DFT results

GeSn (P6$_{3}$/mmc) by revTPSS (remark: doubtful: it relaxed to a cell whose proportions differ from the given one's by over 8%) → volume 23.3 Å³/atom
C$_{4}$VZr$_{3}$ (Pm$\bar{3}$m) by LDA → average DOS within approximately ±0.2 eV of the Fermi level 0.332 states/eV per atom
monoclinic sodium carbonate, +1.5% biaxial strain in the (001) plane by PBEsol (remark: doubtful) → harmonic mean of the directional hole effective masses 3.266 mₑ
sodium metasilicate (Cmc2$_{1}$) by PBEsol+D3 (remark: doubtful) → harmonic mean of the directional hole effective masses 3.247 mₑ
In4PSb3 (P3m1) by PBE+D3(BJ) (remark: without LO-TO splitting) → highest phonon wavenumber at q = 0 (without LO–TO splitting) 291 cm^-1
Cr$_{3}$Ge (Pm$\bar{3}$n), -1% biaxial strain in the (001) plane by PBE → volume 11.9 Å³/atom
AuCoMoTi (P4mm), +0.8% biaxial strain in the (001) plane by PET-OMAD-S (machine-learned potential) → strain energy E$_{s}$ 1.799 meV atom⁻¹, average in-plane stress (σ$_{xx}$ + σ$_{yy}$)/2 (tensile > 0) 2.509 GPa
MoSe$_{3}$Y (P3m1), +0.75% uniaxial strain along [11-20] by LDA → net magnetic moment μ 0.00 μB/atom